Computed values

* In4NSb3 in P-4m2: SevenNet-l3i5 (machine-learned potential) formation energy 0.10 eV per atom
* TaVO4 in Cmmm: GGA-PBE formation energy -2.58 eV per atom